r2SCAN+rVV10 gives the manganese sulfide MnS2 (R-3m, no. 166) a magnetic moment of 1.0 Bohr magnetons per atom.
DFT (r2SCAN) gives Pt2CuIn (Cmmm) an electronic density of states near the Fermi level (within about 0.2 eV) of 0.282 states/eV per atom, a mean magnitude of the group velocity on the Fermi surface of 8.461 10⁵ m/s, a GH of 61.49 GPa, a VRH-averaged elastic modulus E of 166.1 GPa, an unscreened plasma energy averaged over polarisation directions of 6.155 eV and an orientation-averaged ρλ product of 11.76 10⁻¹⁶ Ω m².
PET-OMAD-S (machine-learned potential) gives intermetallic BaAgZn2Ga (Imm2, no. 44) a GH of 16.72 GPa, a VRH-averaged elastic modulus E of 45.31 GPa, a ν (Hill average) of 0.355, a polycrystalline longitudinal sound velocity of 3.318 km s⁻¹, an aggregate shear-wave velocity VS of 1.573 km s⁻¹ and an elastic-constant Debye temperature TD of 188.3 K.
hybrid DFT (HSE06) gives Ga2In5P5As2 (R3m, no. 160) (at 2 gigapascals) a calculated lowest direct band-gap energy E_dir of 1.030 eV.
hybrid DFT (HSE06) gives intermetallic NbRu2Cu (Fm-3m, no. 225) a calculated band gap of 0.0 eV.
DFT (PBEsol) gives the magnesium cadmium zinc telluride Mg2CdZn3Te6 (P3m1, no. 156) a hole effective mass (harmonic mean over directions) of 0.308 m₀, a GH of 15.80 GPa, a VRH-averaged elastic modulus E of 42.19 GPa, a c11 of 64.70 GPa and a c12 of 32.40 GPa.
DFT (PBEsol) gives intermetallic RuIn2 (Fddd, no. 70) (remark: without LO-TO splitting) a highest optical phonon frequency at Γ of 226 cm^-1.
CAM-B3LYP predicts that the vanadium molybdenum oxide V2MoO8 (Cmm2, no. 35) (-2% uniaxial strain parallel to [001]) has a calculated lowest direct band-gap energy E_dir of 5.576 eV.
PET-OMat-S (machine-learned potential) gives the indium gallium zinc oxide InGaZnO4 (R3m, no. 160) (biaxially strained by +2% in the (0001) plane) a cell volume per atom of 12 Å³ per atom.
DFT (r2SCAN) gives the gold indium telluride AuInTe4 (C2/m, no. 12) (biaxially strained by +3% in the (001) plane) (remark: doubtful: the cell's symmetry or starting geometry may have kept it from a lower structure) a cell volume per atom of 30 Å³ per atom.
hybrid DFT (HSE06) predicts that Sr2CAs2ClBr (Cm, no. 8) (-1% uniaxial strain parallel to [010]) has a lowest ω_opt(Γ) (< 0 if imaginary) of 36.06 cm^-1.
DFT (r2SCAN) predicts that NiPdGeSi (Pmc21, no. 26) has a unit cell dimension a of 3.444 Å, a unit-cell parameter b of 6.007 Å, a lattice parameter c of 5.428 Å, a crystallographic density Dx of 7.860 g/cm3 and an avg. NN distance rNN of 2.352 Å.